Relaxed structures from a DFT study of As on Si's site near the interface of SiO2 on Si0.75Ge0.25(001) strained to Si

They can include metastable forms and reference structures, such as a clean host or a free molecule. Learned potentials proposed many of the starting structures, and made any amorphous part.

A periodic cell (AsGe20H6O69Si112, charge +1), relaxed in HSE06:
208
Lattice="10.8886 0 0 0 10.8886 0 0.5327 0.1803 30.2467" pbc="T T T"
O 2.83 8.198 0.18
O 8.333 2.719 0.279
Si 4.421 4.129 0.641
Si 1.672 7.103 0.61
Si 3.95 9.32 0.645
Si 1.293 1.281 0.714
Si 7.259 1.569 0.774
Si 7.472 7.385 0.785
Si 9.163 9.111 0.765
Si 9.449 3.784 0.861
Si 2.833 5.426 1.859
Si 2.833 0.041 1.976
Si 8.333 5.532 1.989
Si 0.111 8.206 1.979
Si 5.596 8.21 1.956
Si 5.692 2.777 2.058
Si 8.304 10.857 2.105
Si 0.062 2.61 2.186
Si 4.22 1.414 3.324
Si 1.516 4.079 3.32
Si 4.217 6.787 3.268
Si 1.485 9.559 3.348
Si 7.008 4.157 3.403
Si 9.712 6.817 3.385
Si 6.865 9.56 3.414
Si 9.624 1.287 3.526
Si 2.889 2.772 4.71
Ge 5.546 5.456 4.745
Si 2.886 8.185 4.655
Si 8.31 8.2 4.712
Ge 5.517 0.036 4.786
Si 8.324 2.769 4.78
Ge 0.154 5.42 4.761
Ge 0.141 10.829 4.84
Ge 1.531 1.41 6.149
Ge 1.547 6.851 6.126
Ge 6.955 6.851 6.144
Si 4.165 9.515 6.139
Ge 6.939 1.425 6.171
Si 4.201 4.092 6.155
Si 9.672 4.073 6.179
Si 9.625 9.491 6.187
Si 5.558 2.775 7.544
Si 8.314 5.442 7.52
Si 2.882 5.467 7.53
Si 5.555 8.21 7.521
Si 11.014 8.169 7.528
Si 2.856 10.888 7.528
Si 8.313 10.907 7.53
Si 0.137 2.743 7.553
Si 4.197 1.398 8.862
Si 9.643 1.396 8.91
Si 1.526 4.094 8.877
Si 6.956 4.098 8.897
Si 9.662 6.806 8.874
Si 4.21 6.851 8.9
Si 1.485 9.534 8.881
Si 6.945 9.55 8.867
Si 2.894 2.771 10.248
Si 8.307 8.181 10.206
Ge 5.568 10.931 10.232
Si 8.307 2.768 10.293
Ge 11.015 5.42 10.261
Ge 5.574 5.457 10.28
Si 2.856 8.22 10.264
Ge 10.997 10.884 10.285
Si 9.596 9.496 11.634
Si 4.209 9.589 11.626
Ge 1.534 1.418 11.652
Ge 6.901 1.431 11.703
Si 4.22 4.086 11.688
Si 9.661 4.094 11.701
Ge 1.512 6.815 11.669
Ge 6.981 6.849 11.681
Si 2.941 0.082 13.031
Si 11.018 2.733 13.049
Si 10.945 8.148 13
Si 5.56 8.256 12.979
Si 8.224 10.827 12.989
Si 2.903 5.447 13.062
Si 8.339 5.467 13.09
Si 5.545 2.807 13.152
Si 1.524 9.508 14.172
Si 9.598 1.289 14.262
Si 1.554 4.071 14.412
Si 4.295 6.869 14.356
Si 6.856 9.543 14.427
Si 4.18 1.457 14.544
Si 6.991 4.147 14.488
Si 9.604 6.887 14.495
Si 11.109 10.865 15.462
Si 2.868 8.276 15.613
Si 8.358 2.645 15.701
Ge 10.953 5.393 15.787
Ge 5.771 5.718 15.849
Si 8.174 8.221 15.846
Ge 5.549 10.934 15.882
Si 2.992 2.97 15.96
O 1.144 1.112 16.169
Si 1.875 6.521 16.748
O 10.632 9.992 16.756
Si 10.031 3.601 17.02
Si 7.232 1.186 17.146
Si 4.194 4.589 17.072
Si 3.973 9.628 17.127
Si 9.177 9.627 17.35
Si 0.822 2.058 17.462
O 2.313 2.705 17.496
O 2.985 5.664 17.541
Ge 6.902 7.118 17.541
O 8.295 10.948 17.69
H 2.993 10.53 17.79
H 9.565 4.011 18.35
O 6.672 2.044 18.403
O 4.936 4.049 18.405
O 0.339 1.216 18.747
Si 5.314 8.526 18.651
O 9.477 8.839 18.761
Si 6.225 3.41 19.139
As 10.689 7.576 19.069
O 7.476 4.441 19.19
O 9.599 6.207 19.272
Si 7.98 5.97 19.442
O 5.898 9.821 19.478
O 4.697 7.508 19.778
Si 10.921 1.188 20.339
O 5.767 3.076 20.624
O 9.333 1.117 20.698
O 11.061 8.035 20.709
O 0.652 2.545 20.92
O 0.693 10.698 20.896
O 7.708 6.319 21.003
Si 5.626 10.369 20.989
O 4.634 0.745 21.057
O 3.212 2.904 21.304
Si 4.528 7.634 21.396
Si 4.675 2.297 21.515
Si 10.931 9.395 21.613
O 7.042 10.838 21.568
O 1.564 4.924 21.656
O 3.005 7.222 21.727
Si 8.595 0.213 21.843
Si 1.738 3.304 21.838
O 4.912 9.158 21.799
O 9.362 9.679 21.876
O 5.491 6.642 22.21
Si 6.987 6.092 22.447
Si 2.298 6.038 22.577
O 6.961 4.529 22.876
O 5.203 2.489 23.027
O 0.801 9.145 23.003
O 8.728 0.947 23.263
O 1.448 2.8 23.337
O 3.447 5.226 23.367
O 7.671 6.944 23.633
O 1.308 6.673 23.67
Si 6.193 3.475 23.851
H 1.886 3.212 24.086
Si 0.645 8.052 24.186
O 9.989 7.759 24.451
Si 8.103 1.198 24.727
O 7.213 2.547 24.679
O 5.321 4.336 24.905
Si 3.911 5.108 24.902
Si 8.574 7.219 24.951
O 7.207 10.794 25.157
O 1.327 8.602 25.519
O 2.735 4.212 25.569
O 4.062 6.569 25.555
O 9.341 1.447 25.73
O 8.751 5.823 25.761
O 7.956 8.365 25.919
O 5.444 8.83 25.96
H 2.8 10.587 26.053
Si 6.886 9.559 26.165
O 0.763 2.694 26.414
Si 4.543 7.662 26.65
Si 2.127 9.431 26.654
Si 10.156 2.237 26.872
Si 2.035 3.572 26.875
O 9.355 3.61 27.218
Si 8.978 5.191 27.234
O 3.24 8.399 27.266
O 3.124 2.631 27.596
O 5.302 4.159 27.668
O 6.921 10.197 27.659
O 1.631 4.784 27.848
O 5.393 6.837 27.765
O 1.09 9.96 27.779
O 10.188 6.025 27.944
O 5.373 1.46 28.002
O 10.336 1.18 28.093
O 7.607 5.378 28.059
Si 4.575 2.835 28.27
Si 6.026 5.457 28.336
Si 6.162 0.246 28.737
Si 0.584 5.541 28.81
Si 11.027 10.775 28.798
O 9.933 9.756 29.436
O 1.388 6.742 29.532
H 7.727 7.323 29.599
O 5.121 10.207 29.562
O 7.23 0.946 29.718
O 4.42 3.146 29.854
O 10.921 4.48 29.884
O 5.776 5.382 29.942
H 2.377 2.419 30.004
O 0.973 0.371 30.089

A periodic cell (AsGe20H6O69Si112, charge +1), relaxed in HSE06:
208
Lattice="10.8886 0 0 0 10.8886 0 0.5327 0.1803 30.2467" pbc="T T T"
O 2.85 8.202 0.168
O 8.35 2.719 0.264
Si 4.451 4.121 0.626
Si 1.697 7.103 0.602
Si 3.972 9.322 0.635
Si 1.312 1.291 0.715
Si 7.283 1.564 0.763
Si 7.487 7.386 0.776
Si 9.181 9.109 0.76
Si 9.464 3.785 0.852
Si 2.859 5.425 1.843
Si 5.612 8.213 1.95
Si 2.853 0.045 1.967
Si 5.712 2.77 2.049
Si 8.346 5.533 1.979
Si 0.13 8.205 1.969
Si 8.324 10.857 2.099
Si 0.076 2.617 2.181
Si 4.233 1.418 3.317
Si 1.531 4.088 3.308
Si 4.231 6.79 3.259
Si 1.498 9.565 3.337
Si 7.019 4.16 3.394
Si 9.724 6.821 3.375
Si 6.878 9.566 3.405
Si 9.636 1.294 3.52
Si 2.896 8.189 4.645
Si 2.898 2.779 4.699
Ge 5.555 5.459 4.738
Si 8.321 8.206 4.702
Ge 5.527 0.04 4.778
Si 8.332 2.775 4.774
Ge 0.166 5.427 4.751
Ge 0.151 10.835 4.832
Ge 1.535 1.423 6.14
Si 4.202 4.1 6.146
Ge 1.552 6.86 6.117
Ge 6.962 6.861 6.134
Si 4.171 9.523 6.13
Ge 6.943 1.432 6.163
Si 9.678 4.085 6.17
Si 9.631 9.5 6.178
Si 0.139 2.757 7.545
Si 5.555 2.78 7.534
Si 2.883 5.475 7.524
Si 8.317 5.454 7.512
Si 5.56 8.218 7.511
Si 11.018 8.178 7.518
Si 2.858 10.898 7.516
Si 8.315 10.914 7.522
Si 4.189 1.409 8.856
Si 9.64 1.409 8.897
Si 1.521 4.111 8.876
Si 6.95 4.109 8.88
Si 9.661 6.823 8.868
Si 4.212 6.861 8.89
Si 1.486 9.546 8.869
Si 6.944 9.56 8.862
Si 2.882 2.779 10.244
Si 8.307 8.195 10.206
Ge 5.557 10.937 10.223
Si 8.295 2.78 10.274
Ge 11.008 5.442 10.262
Ge 5.57 5.463 10.269
Si 2.859 8.235 10.252
Ge 10.996 10.899 10.266
Ge 1.516 1.427 11.647
Si 9.594 9.528 11.627
Si 4.206 9.597 11.629
Ge 6.881 1.448 11.686
Si 4.206 4.104 11.678
Si 9.638 4.107 11.682
Ge 1.511 6.848 11.661
Ge 6.978 6.853 11.667
Si 2.924 0.092 13.028
Si 10.988 2.75 13.025
Si 2.885 5.46 13.049
Si 5.556 8.241 12.971
Si 10.957 8.2 12.993
Si 8.211 10.861 12.979
Si 5.523 2.816 13.142
Si 8.326 5.475 13.089
Si 1.524 9.547 14.213
Si 9.557 1.337 14.268
Si 4.254 6.902 14.347
Si 1.486 4.105 14.368
Si 6.85 9.553 14.399
Si 4.15 1.477 14.541
Si 6.971 4.141 14.487
Si 9.647 6.878 14.453
Si 11.082 10.938 15.459
Si 2.805 8.216 15.631
Si 8.328 2.679 15.761
Ge 11.047 5.488 15.779
Ge 5.686 5.665 15.835
Si 8.272 8.27 15.778
Si 2.902 3.01 15.901
Ge 5.529 10.925 15.852
O 1.026 1.263 16.152
O 10.631 10.093 16.777
Si 9.975 3.78 17.019
Si 7.191 1.148 17.148
Si 4.026 4.632 17.066
Si 1.738 6.715 17.058
Si 3.955 9.601 17.08
Ge 6.867 7.195 17.357
Si 9.214 9.639 17.377
Si 0.739 2.187 17.471
O 2.246 2.795 17.468
O 2.927 5.73 17.618
O 8.248 10.911 17.71
H 3.039 10.515 17.818
H 9.485 4.327 18.32
O 1.045 7.539 18.301
O 6.525 1.932 18.417
O 4.695 3.905 18.361
Si 5.331 8.56 18.635
O 11.189 1.314 18.755
O 9.544 8.856 18.773
Si 5.952 3.263 19.103
O 7.143 4.38 19.135
As 10.51 7.471 19.339
Si 7.595 5.88 19.366
O 5.854 9.862 19.481
O 4.899 7.451 19.773
Si 10.883 1.326 20.341
O 5.554 3.002 20.616
O 9.296 1.201 20.684
O 0.376 8.25 20.704
O 0.542 2.731 20.889
O 7.826 6.164 20.933
Si 5.64 10.358 21.018
O 0.721 10.917 20.994
O 4.569 0.658 21.188
Si 4.663 7.584 21.385
O 3.079 2.783 21.509
O 7.056 10.877 21.544
Si 4.566 2.218 21.616
O 1.614 5.005 21.611
Si 11.01 9.556 21.638
O 3.132 7.227 21.694
Si 8.605 0.265 21.826
O 5.063 9.083 21.834
O 9.412 9.749 21.839
Si 1.627 3.389 21.879
O 5.615 6.545 22.16
Si 7.097 5.987 22.431
Si 2.36 6.093 22.549
O 7.038 4.433 22.86
O 5.207 2.458 23.075
O 0.83 9.292 23.054
O 8.729 0.98 23.256
O 1.162 3.01 23.37
O 3.463 5.246 23.364
O 1.37 6.785 23.602
O 7.814 6.873 23.558
Si 6.218 3.441 23.871
H 1.676 3.301 24.127
Si 0.7 8.135 24.178
O 10.051 7.799 24.447
Si 8.13 1.187 24.736
O 7.215 2.523 24.731
O 5.364 4.372 24.875
Si 3.934 5.114 24.896
Si 8.65 7.204 24.92
O 7.25 10.768 25.145
O 1.387 8.631 25.527
O 2.77 4.205 25.562
O 4.075 6.571 25.554
O 9.381 1.433 25.722
O 8.826 5.811 25.73
O 7.965 8.327 25.865
O 5.467 8.82 25.95
H 2.863 10.604 26.099
Si 6.916 9.534 26.151
O 0.805 2.681 26.404
Si 4.57 7.655 26.654
Si 2.178 9.445 26.68
Si 10.196 2.228 26.864
Si 2.076 3.559 26.872
O 9.396 3.603 27.198
Si 9.027 5.185 27.213
O 3.279 8.397 27.284
O 3.171 2.614 27.576
O 5.349 4.141 27.646
O 6.958 10.171 27.645
O 5.428 6.821 27.753
O 1.127 9.962 27.794
O 1.669 4.765 27.85
O 10.234 6.02 27.922
O 5.417 1.444 27.981
O 7.647 5.38 28.019
O 10.369 1.178 28.086
Si 4.621 2.819 28.255
Si 6.069 5.442 28.318
Si 6.199 0.228 28.724
Si 0.62 5.533 28.804
Si 11.052 10.775 28.805
O 9.953 9.756 29.429
O 1.421 6.738 29.518
O 5.151 10.198 29.546
H 7.741 7.327 29.589
O 7.266 0.934 29.702
O 4.455 3.135 29.834
O 10.937 4.481 29.873
O 5.821 5.362 29.922
H 2.395 2.423 29.996
O 0.986 0.377 30.098

A periodic cell (AsGe20H6O69Si112, net moment 1 μB), relaxed in HSE06:
208
Lattice="10.8886 0 0 0 10.8886 0 0.5327 0.1803 30.2467" pbc="T T T"
O 2.836 8.193 0.176
O 8.338 2.713 0.278
Si 4.415 4.133 0.634
Si 1.676 7.101 0.611
Si 3.954 9.316 0.644
Si 1.29 1.278 0.712
Si 7.26 1.567 0.771
Si 7.476 7.379 0.786
Si 9.164 9.107 0.763
Si 9.45 3.781 0.866
Si 2.836 5.424 1.861
Si 2.833 0.034 1.972
Si 5.69 2.775 2.048
Si 8.335 5.526 1.993
Si 0.114 8.203 1.977
Si 5.602 8.205 1.955
Si 8.307 10.853 2.101
Si 0.07 2.609 2.185
Si 4.226 1.405 3.318
Si 1.526 4.071 3.322
Si 4.228 6.779 3.267
Si 1.492 9.55 3.348
Si 7.012 4.146 3.401
Si 9.721 6.808 3.385
Si 6.875 9.551 3.413
Si 9.635 1.277 3.521
Si 2.9 2.761 4.71
Ge 5.555 5.446 4.746
Si 2.897 8.175 4.653
Si 8.321 8.19 4.713
Ge 5.526 0.028 4.782
Si 8.334 2.757 4.775
Ge 0.166 5.411 4.762
Ge 0.15 10.82 4.84
Ge 1.545 1.396 6.15
Ge 1.567 6.835 6.125
Ge 6.971 6.837 6.145
Si 4.18 9.501 6.136
Ge 6.955 1.41 6.169
Si 4.216 4.076 6.154
Si 9.685 4.058 6.175
Si 9.64 9.475 6.188
Si 5.576 2.758 7.543
Si 2.901 5.449 7.532
Si 8.331 5.426 7.519
Si 0.147 8.15 7.524
Si 5.57 8.196 7.521
Si 2.873 10.871 7.527
Si 8.329 10.891 7.531
Si 0.152 2.73 7.553
Si 4.217 1.378 8.859
Si 9.663 1.377 8.91
Si 1.546 4.075 8.878
Si 6.977 4.079 8.897
Si 4.232 6.831 8.902
Si 9.689 6.783 8.87
Si 1.506 9.511 8.878
Si 6.964 9.531 8.867
Si 2.914 2.745 10.246
Si 8.338 8.161 10.196
Ge 5.585 10.911 10.234
Si 8.329 2.749 10.295
Ge 5.602 5.44 10.282
Ge 11.039 5.4 10.266
Si 2.876 8.197 10.266
Ge 11.021 10.861 10.279
Ge 1.56 1.384 11.649
Si 9.623 9.475 11.631
Si 4.234 9.56 11.63
Ge 6.923 1.408 11.704
Si 4.243 4.065 11.679
Si 9.694 4.061 11.705
Ge 1.535 6.795 11.678
Ge 7.029 6.827 11.672
Si 10.965 8.132 13.008
Si 5.604 8.223 12.963
Si 8.249 10.804 12.989
Si 2.954 10.932 13.038
Si 11.055 2.696 13.05
Si 5.567 2.787 13.147
Si 2.931 5.417 13.057
Si 8.388 5.45 13.091
Si 1.558 9.462 14.2
Si 9.628 1.252 14.269
Si 4.333 6.851 14.323
Si 1.563 4.051 14.402
Si 6.886 9.515 14.425
Si 4.199 1.43 14.536
Si 7.031 4.124 14.469
Si 9.66 6.847 14.517
Si 11.121 10.808 15.49
Si 2.883 8.162 15.595
Si 8.403 2.645 15.694
Ge 11.102 5.433 15.801
Ge 5.799 5.687 15.814
Si 8.206 8.19 15.847
Si 3.011 2.951 15.939
Ge 5.574 10.913 15.873
O 1.128 1.085 16.178
O 10.643 9.949 16.797
Si 10.075 3.653 16.984
Si 4.226 4.564 17.041
Si 1.894 6.611 17.022
Si 7.252 1.19 17.125
Si 3.972 9.582 17.06
Si 0.824 2.066 17.447
Si 9.17 9.608 17.373
O 2.333 2.676 17.474
Ge 6.899 7.095 17.528
O 3.084 5.62 17.571
H 3 10.49 17.73
O 8.311 10.953 17.659
H 9.582 4.019 18.319
O 6.72 2.008 18.424
O 4.988 3.991 18.355
Si 5.306 8.525 18.622
O 0.341 1.234 18.749
O 9.381 8.872 18.825
Si 6.253 3.38 19.129
O 7.496 4.416 19.214
As 10.631 7.631 19.179
O 9.569 6.221 19.335
Si 7.958 5.961 19.445
O 5.868 9.834 19.456
O 4.713 7.514 19.778
Si 10.897 1.212 20.329
O 5.764 3.069 20.617
O 9.305 1.161 20.685
O 0.632 2.565 20.923
O 10.912 8.06 20.869
O 0.642 10.722 20.922
O 4.589 0.76 21.046
O 7.637 6.321 21.002
Si 5.595 10.392 20.957
O 3.199 2.943 21.299
Si 4.516 7.659 21.384
Si 4.655 2.312 21.5
O 7.004 10.889 21.538
O 1.537 4.955 21.636
O 2.983 7.258 21.703
Si 10.87 9.457 21.697
Si 8.543 0.303 21.843
Si 1.719 3.336 21.822
O 4.898 9.184 21.789
O 9.319 9.787 22.001
O 5.45 6.675 22.248
Si 6.945 6.105 22.45
Si 2.264 6.08 22.546
O 6.917 4.545 22.898
O 5.173 2.5 23.023
O 0.774 9.237 23.082
O 8.626 1.098 23.238
O 1.433 2.845 23.329
O 3.4 5.268 23.358
O 1.279 6.721 23.641
O 7.652 6.95 23.635
Si 6.137 3.495 23.863
H 1.869 3.273 24.071
Si 0.624 8.083 24.203
O 9.97 7.776 24.462
Si 8.048 1.252 24.729
O 7.129 2.582 24.75
O 5.256 4.361 24.904
Si 3.857 5.147 24.889
Si 8.555 7.23 24.946
O 7.194 10.811 25.141
O 2.681 4.252 25.557
O 4.019 6.601 25.558
O 1.308 8.568 25.563
O 9.305 1.479 25.719
O 8.739 5.838 25.765
O 7.935 8.377 25.915
O 5.428 8.848 25.953
H 2.771 10.584 26.028
Si 6.873 9.576 26.151
O 0.746 2.693 26.418
Si 4.53 7.681 26.65
Si 2.115 9.435 26.662
Si 10.134 2.246 26.867
Si 2.016 3.582 26.865
O 9.346 3.624 27.223
Si 8.972 5.206 27.235
O 3.243 8.429 27.287
O 3.127 2.647 27.563
O 6.912 10.214 27.645
O 5.309 4.164 27.661
O 5.387 6.844 27.751
O 1.087 9.982 27.787
O 1.62 4.781 27.856
O 10.185 6.035 27.946
O 5.36 1.465 28.003
O 10.307 1.179 28.08
O 7.603 5.394 28.063
Si 4.569 2.847 28.257
Si 6.021 5.468 28.33
Si 6.157 0.253 28.733
Si 0.578 5.546 28.814
Si 11.006 10.784 28.798
O 9.922 9.752 29.429
O 1.39 6.744 29.531
H 7.735 7.316 29.599
O 5.125 10.206 29.56
O 7.23 0.953 29.708
O 4.403 3.161 29.838
O 10.913 4.485 29.886
O 5.765 5.391 29.934
H 2.38 2.398 29.986
O 0.939 0.386 30.094

A periodic cell (AsGe20H6O69Si112, net moment 1 μB), relaxed in HSE06:
208
Lattice="10.8886 0 0 0 10.8886 0 0.5327 0.1803 30.2467" pbc="T T T"
O 2.849 8.203 0.167
O 8.35 2.72 0.265
Si 4.441 4.123 0.628
Si 1.695 7.104 0.6
Si 3.971 9.324 0.633
Si 1.306 1.289 0.713
Si 7.279 1.566 0.76
Si 7.484 7.386 0.777
Si 9.178 9.108 0.759
Si 9.461 3.788 0.855
Si 2.855 5.427 1.845
Si 5.611 8.214 1.948
Si 2.851 0.045 1.963
Si 5.708 2.771 2.045
Si 8.343 5.534 1.981
Si 0.128 8.205 1.967
Si 8.322 10.859 2.095
Si 0.077 2.62 2.18
Si 4.233 1.417 3.315
Si 1.531 4.089 3.31
Si 4.231 6.792 3.258
Si 1.499 9.564 3.335
Si 7.017 4.158 3.393
Si 9.724 6.821 3.375
Si 6.879 9.566 3.403
Si 9.638 1.294 3.516
Si 2.897 8.19 4.646
Si 2.9 2.779 4.698
Ge 5.557 5.461 4.736
Si 8.322 8.206 4.701
Ge 5.529 0.041 4.776
Si 8.335 2.774 4.771
Ge 0.168 5.427 4.751
Ge 0.154 10.837 4.828
Ge 1.539 1.421 6.14
Si 4.207 4.099 6.144
Ge 1.556 6.858 6.118
Ge 6.965 6.86 6.133
Si 4.175 9.522 6.129
Ge 6.947 1.431 6.162
Si 9.681 4.083 6.168
Si 9.636 9.5 6.174
Si 0.144 2.756 7.545
Si 5.562 2.781 7.532
Si 2.89 5.473 7.523
Si 8.322 5.454 7.51
Si 0.132 8.178 7.515
Si 5.564 8.219 7.512
Si 2.864 10.897 7.515
Si 8.322 10.913 7.52
Si 4.197 1.41 8.853
Si 9.648 1.407 8.896
Si 1.529 4.109 8.874
Si 6.96 4.107 8.879
Si 9.663 6.826 8.865
Si 4.219 6.859 8.89
Si 1.495 9.54 8.864
Si 6.954 9.559 8.86
Si 2.893 2.78 10.244
Si 8.309 8.192 10.211
Ge 5.57 10.94 10.217
Si 8.305 2.779 10.276
Ge 11.018 5.449 10.252
Ge 5.584 5.465 10.268
Si 2.864 8.229 10.253
Ge 11.006 10.89 10.26
Ge 1.53 1.415 11.637
Si 9.609 9.521 11.625
Si 4.224 9.591 11.617
Ge 6.892 1.445 11.688
Si 4.222 4.106 11.675
Si 9.651 4.12 11.672
Ge 1.515 6.842 11.667
Ge 6.98 6.853 11.682
Si 2.949 0.083 13.014
Si 11.011 2.76 12.998
Si 2.905 5.464 13.048
Si 5.551 8.242 12.984
Si 10.959 8.189 13.004
Si 8.223 10.85 12.973
Si 5.543 2.825 13.142
Si 8.345 5.48 13.096
Si 9.561 1.369 14.227
Si 1.552 9.534 14.196
Si 1.523 4.084 14.353
Si 4.249 6.904 14.375
Si 6.883 9.53 14.402
Si 4.172 1.469 14.526
Si 6.975 4.164 14.495
Si 9.646 6.884 14.485
Si 11.097 10.965 15.374
Si 8.342 2.689 15.75
Ge 11.071 5.451 15.747
Si 2.786 8.212 15.68
Ge 5.727 5.717 15.847
Si 8.207 8.207 15.832
Ge 5.563 10.925 15.82
Si 2.941 2.993 15.905
O 1.056 1.225 16.15
O 10.584 10.076 16.627
Si 10.013 3.751 17.003
Si 4.103 4.612 17.047
Si 7.202 1.16 17.137
Si 1.74 6.626 17.083
Si 4.013 9.608 17.064
Si 9.199 9.634 17.327
Si 0.767 2.155 17.465
O 2.275 2.762 17.462
Ge 6.958 7.071 17.503
O 2.974 5.681 17.587
O 8.268 10.925 17.682
H 3.116 10.561 17.779
O 4.789 3.923 18.346
H 9.555 4.341 18.303
O 6.545 1.925 18.413
O 0.931 7.17 18.402
Si 5.38 8.534 18.603
O 9.748 8.911 18.688
O 0.343 1.285 18.771
As 0.647 8.823 18.961
Si 6.046 3.293 19.113
O 7.267 4.33 19.18
Si 8.068 5.731 19.398
O 5.913 9.841 19.459
O 4.758 7.522 19.738
Si 10.901 1.387 20.356
O 5.584 2.998 20.61
O 9.314 1.243 20.686
O 0.479 8.432 20.682
O 0.548 2.814 20.841
O 7.918 6.114 20.996
Si 5.679 10.354 20.982
O 0.746 0.145 21.112
O 4.592 0.647 21.154
Si 4.669 7.604 21.356
O 3.09 2.775 21.464
O 7.082 10.903 21.522
Si 4.582 2.211 21.58
O 1.675 5.04 21.579
Si 11.051 9.637 21.721
Si 8.618 0.309 21.827
Si 1.659 3.43 21.832
O 3.141 7.302 21.754
O 5.127 9.085 21.825
O 9.45 9.814 21.899
O 5.614 6.524 22.076
Si 7.095 5.971 22.394
Si 2.37 6.131 22.542
O 7.006 4.427 22.886
O 5.183 2.446 23.064
O 0.829 9.317 23.147
O 8.706 1.045 23.254
O 1.185 3.045 23.324
O 3.464 5.278 23.37
O 1.345 6.777 23.597
O 7.721 6.862 23.595
Si 6.182 3.434 23.87
H 1.697 3.342 24.08
Si 0.662 8.104 24.203
O 10.005 7.771 24.42
Si 8.104 1.204 24.735
O 7.164 2.516 24.761
O 5.322 4.342 24.895
Si 3.917 5.121 24.897
Si 8.604 7.189 24.911
O 7.253 10.76 25.135
O 2.733 4.226 25.555
O 4.069 6.569 25.578
O 1.315 8.535 25.598
O 9.353 1.444 25.731
O 8.806 5.806 25.741
O 7.956 8.32 25.883
O 5.459 8.827 25.958
H 2.795 10.55 26.022
Si 6.914 9.534 26.146
O 0.79 2.679 26.407
Si 4.567 7.661 26.662
Si 2.142 9.41 26.676
Si 10.179 2.231 26.867
Si 2.059 3.565 26.862
O 9.389 3.607 27.218
Si 9.016 5.188 27.219
O 3.276 8.406 27.294
O 3.165 2.626 27.562
O 6.953 10.184 27.639
O 5.343 4.152 27.656
O 5.427 6.835 27.768
O 1.132 9.972 27.807
O 1.656 4.761 27.855
O 10.224 6.024 27.93
O 5.405 1.452 27.987
O 7.642 5.383 28.039
O 10.357 1.176 28.088
Si 4.609 2.83 28.251
Si 6.063 5.452 28.327
Si 6.194 0.235 28.718
Si 0.612 5.537 28.804
Si 11.041 10.776 28.808
O 9.945 9.75 29.425
O 1.419 6.74 29.516
O 5.151 10.201 29.544
H 7.74 7.328 29.589
O 7.262 0.94 29.698
O 4.437 3.145 29.831
O 10.934 4.488 29.881
O 5.813 5.368 29.931
H 2.384 2.408 29.979
O 0.962 0.377 30.111
